Computed values

| Formula | Space group | Method | Remark | Alloy formation enthalpy from the P4/mmm parent compounds BaCaNb2O6 and BaPbNb2O6 [meV per atom] |
|---|---|---|---|---|
| Ba2CaPbNb4O12 | I4/mmm | GGA-PBE | doubtful: it includes the strain energy of another functional's geometry | 1.364 |